First-principles data

Calculations on WAlSe4 (Pmmm) with LDA yield an electronic DOS in a window of about ±0.4 eV centered on the Fermi energy of 0.596 states/eV per atom.
Calculations on Cs2LiOsC6N6 (Fm-3m) with MS1 yield an electronic DOS in a window of about ±0.4 eV centered on the Fermi energy of 0.319 states/eV per atom, a spin polarization around the Fermi energy of -50.84 % and a maximum site-projected spin moment of 0.625 μB.
Calculations on hafnium tungsten oxide (HfWO4) (P-421m) with PBEsol+SOC yield an electronic DOS in a window of about ±0.4 eV centered on the Fermi energy of 0.354 states/eV per atom.
Calculations on NbS2 (P63/mmc) with LAK yield an electronic DOS in a window of about ±0.4 eV centered on the Fermi energy of 0.579 states/eV per atom.
With PBEsol, we obtain for intermetallic NbWMn4 (P-3m1) ((0001) plane strained biaxially by +1%) (remark: doubtful: the average over energy may be far from the value at the Fermi level itself, and can even change the other way) an electronic DOS in a window of about ±0.4 eV centered on the Fermi energy of 1.392 states/eV per atom.
Calculations on silver aluminium diselenide (AgAlSe2) (Cm) with PBEsol (remark: doubtful: it relaxed to a cell whose proportions differ from the given one's by over 8%) yield an electronic DOS in a window of about ±0.4 eV centered on the Fermi energy of 0.148 states/eV per atom and a ΔE vs. I-42d order of 152.3 meV per atom.
With MS0, we obtain for niobium tungsten hafnium telluride (NbWHf2Te8) (Pmm2) an electronic DOS in a window of about ±0.4 eV centered on the Fermi energy of 0.462 states/eV per atom.
Calculations on intermetallic Ta3W13 (Amm2) (uniaxially strained by -1% along [010]) with r2SCAN yield an electronic DOS in a window of about ±0.4 eV centered on the Fermi energy of 0.361 states/eV per atom, a strain energy of 1.728 meV per atom and an applied uniaxial stress (σ > 0 for tension) of -3.365 GPa.
With r2SCAN-L, we obtain for gallium arsenide (GaAs5) (Cc) (at 8 GPa) an electronic DOS in a window of about ±0.4 eV centered on the Fermi energy of 0.318 states/eV per atom.
Calculations on TaPtSe4 (P-3m1) (P-3m1 order with 0% unlike pairs) with HSE06+D3(BJ) yield an electronic DOS in a window of about ±0.4 eV centered on the Fermi energy of 0.230 states/eV per atom.
With PBEsol, we obtain for intermetallic ScAgZn4 (P63mc) an electronic DOS in a window of about ±0.4 eV centered on the Fermi energy of 0.511 states/eV per atom, a modulus of rigidity (Hill average) of 22.22 GPa, a Hill-averaged Young's modulus of 62.00 GPa, a stiffness matrix element C11 of 130.1 GPa, a stiffness matrix element C12 of 108.1 GPa and a stiffness matrix element C13 of 64.28 GPa.
With PBEsol, we obtain for tantalum platinum aluminum germanide (TaPt2Al2Ge) (I4/mmm) an electronic DOS in a window of about ±0.4 eV centered on the Fermi energy of 0.417 states/eV per atom.
Calculations on Sc4AsTeSeS (Imma) (Imma site ordering, fraction of unlike pairs = 100%) with AM05 yield an electronic DOS in a window of about ±0.4 eV centered on the Fermi energy of 0.462 states/eV per atom.
With PBEsol+D3, we obtain for C20H20AsF6O4S12 (P-1) (at 4 GPa) an electronic DOS in a window of about ±0.4 eV centered on the Fermi energy of 0.066 states/eV per atom.
With LDA, we obtain for Ti3TaCo4Al4 (Pmm2) an electronic DOS in a window of about ±0.4 eV centered on the Fermi energy of 1.028 states/eV per atom.
Calculations on TaMo3Se6Te2 (Cm) (uniaxially strained by +1% along [100]) with rVV10 yield an electronic DOS in a window of about ±0.4 eV centered on the Fermi energy of 0.422 states/eV per atom, a strain energy of 0.318 meV per atom and an applied uniaxial stress (σ > 0 for tension) of 0.401 GPa.
Calculations on Nb3Si5C8 (P3m1) (uniaxially strained by -1.2% along [1-100]) with WC yield an electronic DOS in a window of about ±0.4 eV centered on the Fermi energy of 0.355 states/eV per atom.
Calculations on Cu3Pb3Se5Te (P3m1) (in the Sn3Pb3Se5Te lattice) with r2SCAN yield an electronic DOS in a window of about ±0.4 eV centered on the Fermi energy of 0.572 states/eV per atom.
Calculations on intermetallic Au7Cu2In2 (C2/m) with r2SCAN yield an electronic DOS in a window of about ±0.4 eV centered on the Fermi energy of 0.258 states/eV per atom.
With r2SCAN, we obtain for CrAsSiO (Pmmn) (collinear uudd ordering) an electronic DOS in a window of about ±0.4 eV centered on the Fermi energy of 0.191 states/eV per atom, a maximum site-projected spin moment of 3.332 μB and an energy relative to the ferromagnetically initialized state of -78.79 meV per Cr atom.
Calculations on barium yttrium carbide (Ba5YC6) (C2/m) (at 2 GPa) with TM yield an electronic DOS in a window of about ±0.4 eV centered on the Fermi energy of 1.125 states/eV per atom.
With HSE06, we obtain for Nb2IrCo (R-3m) (remark: doubtful: the cell isn't fully relaxed) an electronic DOS in a window of about ±0.4 eV centered on the Fermi energy of 0.682 states/eV per atom, a spin polarization around the Fermi energy of -1.71 % and a maximum site-projected spin moment of 1.968 μB.
Calculations on VPt3Se4Te4 (P3m1) (antiferromagnetic order between adjacent (10-10) planes) with r2SCAN+D3(BJ) yield an electronic DOS in a window of about ±0.4 eV centered on the Fermi energy of 0.360 states/eV per atom, a maximum site-projected spin moment of 1.759 μB and a total energy referenced to the ferromagnetically initialised calculation of -2.38 meV per V atom.
With BEEF-vdW, we obtain for Mg2HfZrRh2Ga2 (Fmm2) an electronic DOS in a window of about ±0.4 eV centered on the Fermi energy of 0.505 states/eV per atom.
With r2SCAN+rVV10, we obtain for zirconium niobium selenide (ZrNb3Se8) (R-3m) an electronic DOS in a window of about ±0.4 eV centered on the Fermi energy of 0.510 states/eV per atom.
With PBEsol, we obtain for CuAuLi8 (I41/a) (-1% biaxial strain in the (001) plane) an electronic DOS in a window of about ±0.4 eV centered on the Fermi energy of 0.367 states/eV per atom, a strain energy of 0.312 meV per atom and a mean in-plane stress σ∥ (positive = tensile) of -0.357 GPa.
With PBEsol, we obtain for intermetallic Zr4ZnCd (P4/nmm) an electronic DOS in a window of about ±0.4 eV centered on the Fermi energy of 0.969 states/eV per atom.
With r2SCAN, we obtain for intermetallic Ti6TaAl5 (Cmmm) an electronic DOS in a window of about ±0.4 eV centered on the Fermi energy of 0.775 states/eV per atom.
Calculations on yttrium titanium nitride (Y5Ti3N8) (R-3m) (uniaxially strained by +1.6% along [1-100]) with r2SCAN+SOC yield an electronic DOS in a window of about ±0.4 eV centered on the Fermi energy of 0.284 states/eV per atom.
With PBEsol, we obtain for intermetallic CrIr2Ni9 (P4/mmm) an electronic DOS in a window of about ±0.4 eV centered on the Fermi energy of 1.608 states/eV per atom, a spin polarization around the Fermi energy of 12.83 %, a modulus of rigidity (Hill average) of 115.9 GPa, a Hill-averaged Young's modulus of 301.6 GPa, a stiffness matrix element C11 of 354.4 GPa and a stiffness matrix element C12 of 206.3 GPa.
Calculations on Ca3Mo2O7 (I4/mmm) with HSE06 yield an electronic DOS in a window of about ±0.4 eV centered on the Fermi energy of 0.307 states/eV per atom.
With AM05, we obtain for copper hafnium tantalum arsenide (Cu6Hf2TaAs6) (P-31m) an electronic DOS in a window of about ±0.4 eV centered on the Fermi energy of 0.356 states/eV per atom.